{"formula": "the reaction CH3C(CH)N* → CH3CN* + CH* on Mo(110)", "xc": "harmonic transition-state theory on r2SCAN+rVV10//rev-vdW-DF2", "remark": "the same calculation in rev-vdW-DF2 missed its lab check on barriers", "decadic logarithm of the forward rate coefficient in s⁻¹ at 200 °C": 7.7, "decadic logarithm of the forward rate coefficient in s⁻¹ at 300 °C": 8.7, "decadic logarithm of the forward rate coefficient in s⁻¹ at 400 °C": 9.4, "log10 of the reverse rate coefficient in s⁻¹ per surface site at 300 °C, for unit coverages of the reacting species": 0.4}
{"formula": "amorphous In-Ga-Zn oxide (In:Ga:Zn = 5:1:3)", "case": "In atom (neighbours O at 2.07, 2.08, 2.12 and 2.15 Å; nearest metal Zn at 3.04 Å; 2.39 Å from the defect) at an O vacancy (charge +2; the missing O was bonded to 2 In and 1 Zn; nearest metals Zn at 2.0 Å, In at 2.4 Å, In at 2.5 Å, In at 3.4 Å and In at 3.5 Å)", "xc": "r²SCAN", "remark": "such values missed their lab check, which had only other elements; a learned potential made the glass", "QCC C_Q for In-115 [MHz]": 325, "EFG asymmetry parameter η": 0.57}
{"formula": "bare W(110)", "case": "ordered monolayer of the alcohol C8H18O (R-OH → RO* + ½ H2, R = octyl), 4.04 molecules per nm², 2 per cell", "xc": "r2SCAN+rVV10 on rev-vdW-DF2 geometries", "remark": "not checked against measurements", "reaction energy per molecule relative to the uncoated surface and gas-phase molecules (negative = favorable) [eV]": -2.26, "surface work function prior to functionalisation [eV]": 5.01}
{"formula": "fluorinated α-phase Al2O3(0001) with 15.3 F per square nanometre", "case": "reaction Al* + F* + SiI4(g) → AlI* + SiFI3(g) at a top Al atom (originally bonded to 3 O and 3 F), cell area 1.37 nm²", "xc": "rev-vdW-DF2//r2SCAN+rVV10", "remark": "not checked against measurements", "reaction energy of ligand uptake [eV]": 1.34}
{"formula": "monoclinic HfO2", "sg": "P21/c", "case": "W on Hf's site, in its lowest form at each charge", "xc": "HSE", "remark": "not checked against measurements", "trace of the relaxation volume tensor for q = +1, E_F at the VBM [Å3]": -4.5, "defect relaxation volume in charge state +1 at E_F = E_CBM [Å3]": -4.4}
{"formula": "polar Pca2₁ Hf0.5Zr0.5O2 containing Ga on 18.8% of cation sites together with compensating O-site vacancies on 4.69% of O sites", "case": "fully relaxed, one Hf13Zr13Ga6O61 SQS, lowest unconstrained polarization switching pathway found for 32 f.u.", "xc": "LDA", "remark": "not checked against measurements", "energy barrier to polarisation reversal, ΔE_b [meV per formula unit]": 74.0}
{"formula": "clean RuAl(110) slab", "case": "N atom (bonded to 3 F, and to Ru of the surface) of intact adsorbed NF3, coverage 1.00 × 10¹⁴ cm⁻²", "xc": "r2SCAN+rVV10", "remark": "at best metastable, as a reacted form is lower", "minimum N–F bond length [Å]": 1.42, "longest N-F bond distance [Å]": 1.45, "interatomic distance of the N-Ru bond (adsorbate to substrate) [Å]": 2.01, "height h above the top non-H atom of the adsorbate-free slab [Å]": 2.2}
{"formula": "gas-phase dissociative electron attachment e⁻ + AsH2(iPr) → AsH2 + iPr⁻", "xc": "ωB97M-V//ωB97X-D3(BJ)", "remark": "not checked against measurements", "thermodynamic threshold energy at 0 K [eV]": 2.72}
{"formula": "low-density non-crystalline InGaZnO4 (mass density 4.75 g/cm³)", "case": "In atom (bonded to 5 O; 3.20 Å from the defect) at interstitial H (charge +1; as a hydroxyl; nearest metals Ga at 2.4 Å, Ga at 2.6 Å, Zn at 2.7 Å, Zn at 2.9 Å and In at 3.2 Å)", "xc": "HSE06 on r2SCAN geometries", "remark": "such values missed their lab check, which had only other elements; a learned potential made the glass", "QCC C_Q for In-115 [MHz]": 129}
{"formula": "amorphous oxide with a metal composition of In:Ga:Zn = 1:1:2", "case": "Zn atom (bonded to 4 O; 3.23 Å from the defect) at an O vacancy (charge 0; the missing O was bonded to 1 In, 1 Ga and 1 Zn; nearest metals Ga at 1.4 Å, In at 1.8 Å, Zn at 2.4 Å, Zn at 3.2 Å and Zn at 3.3 Å)", "xc": "r²SCAN", "remark": "such values missed their lab check; a learned potential made the glass; the sign means little, as η is near 1", "QCC C_Q for Zn-67 [MHz]": 30.5, "EFG asymmetry parameter η": 0.97}
{"formula": "diamond (carbon)", "case": "substitutional Hf atom (HfC), charge q = 0, n_def = 1×10²⁰ cm⁻³", "xc": "r2SCAN + T-matrix and Boltzmann transport", "remark": "this method missed its lab check", "phonon thermal conductivity at 300 K with mean free paths limited to 20 nm by boundary scattering [W/mK]": 58.3, "phonon thermal conductivity at 300 K with mean free paths limited to 100 nm by boundary scattering [W/mK]": 143, "phonon thermal conductivity at 300 K with mean free paths limited to 1000 nm by boundary scattering [W/mK]": 237}
{"formula": "H-covered silicon (001) surface with 2×1 periodicity, apart from the reaction site, containing one subsurface Ga atom just under the reaction site", "case": "reaction SiH2Cl2(g) → SiH2Cl* + Cl* (dissociative adsorption) at the two atoms of one dimer (bare Si and bare Si), surface supercell of 2.36 nm²", "xc": "RPBE//r2SCAN+rVV10", "remark": "not checked against measurements", "precursor-state adsorption energy before reaction (negative = bound) [eV]": 0.24, "E(product) − E(separated reactants) [eV]": -1.10}
{"formula": "amorphous In-Ga-Zn oxide (In:Ga:Zn = 4:1:1)", "case": "In atom (neighbours O at 2.05, 2.05, 2.23 and 2.32 Å; H at 1.86 Å; nearest metal In at 3.14 Å; 1.86 Å from the defect) at an O vacancy holding two H (charge +2; as one H on metal and a hydroxyl; the missing O was bonded to 4 In; nearest metals In at 2.1 Å, In at 2.2 Å, In at 2.3 Å, In at 2.7 Å and In at 3.6 Å)", "xc": "LAK on r2SCAN geometries", "remark": "such values missed their lab check, which had only other elements; a learned potential made the glass; includes a lasting rearrangement of the glass", "QCC C_Q for In-115 [MHz]": -277, "EFG asymmetry parameter η": 0.42}
{"formula": "NO adsorbed on the Si-terminated (112) surface of tetragonal MoSi2", "xc": "detailed balance with unit sticking on optB88-vdW//rev-vdW-DF2", "remark": "the same calculation in rev-vdW-DF2 missed its lab check on binding energies; the surface itself rearranges", "log10 of the desorption rate constant in s⁻¹ at 200 °C": -9.7, "log10 of the desorption rate constant in s⁻¹ at 300 °C": -5.0, "log10 of the desorption rate constant in s⁻¹ at 400 °C": -1.8}
{"formula": "AlAs (aluminium arsenide)", "case": "Zn interstitial defect (Zn_i)", "xc": "DD-RSH-CAM", "remark": "a further charge may be stable; a lower state may be missing; this method missed its lab check", "upper limit of the stable charge-state range [e]": 2, "lowest stable defect charge state [e]": 0.00}
{"formula": "amorphous oxide with a metal composition of In:Ga:Zn = 1:3:6", "case": "O atom (bonded to 2 Ga and 1 Zn; 3.23 Å from the defect) at interstitial H (charge -1; as a hydroxyl; nearest metals Zn at 2.4 Å, Ga at 2.4 Å, Zn at 2.6 Å, Ga at 2.9 Å and Zn at 3.2 Å)", "xc": "LAK on r2SCAN geometries", "remark": "such values missed their lab check; a learned potential made the glass; it may ionize in a larger cell; metals trap two of the electrons, and in HSE06 such forms are almost never as stable as charge +1", "¹⁷O quadrupolar coupling constant C_Q [MHz]": 5.75}